Calculated properties

compound & case & functional & remark & result \\
\hline
clean Cu(111) surface & reaction [C2H5S]* + HfCl4 → Cl* + [C2H5S]HfCl3 at a full inhibitor layer of ethanethiol (bound by EtSH → C2H5S* + ½ H2; 6.1 per nm²), surface cell area 1.48 nm² & optB88-vdW//r2SCAN+rVV10 & not checked against measurements & reaction energy (from the separated reactants to the adsorbed products) 0.73 eV \\
clean Pt(111) surface & MoCl5 adsorbed on a full inhibitor layer of 3-hexyne (bound by hexyne → C6H9* + ½ H2; 3.0 per nm²), less one molecule per cell,, surface cell area 1.67 nm² & optB88-vdW//r2SCAN+rVV10 & not checked against measurements & molecular adsorption energy (negative if bound) -1.77 eV \\
gaseous SiN & name: silicon mononitride & CCSD(T)//ωB97X-D3(BJ) & - & adiabatic ionization energy 9.98 eV; adiabatic electron affinity 3.11 eV \\
Br$_{2}$ + GaCl$_{2}$(AsH$_{2}$)(H$_{2}$O) reaction yielding AsH$_{2}$Br + GaBrCl$_{2}$(H$_{2}$O) in water & 1 M undissociated species in pure water, implicit solvent only & r2SCAN-D4/SMD//B3LYP-D4 & checked against only a few measurements & Gibbs energy of reaction at 25 °C -203.6 kJ/mol \\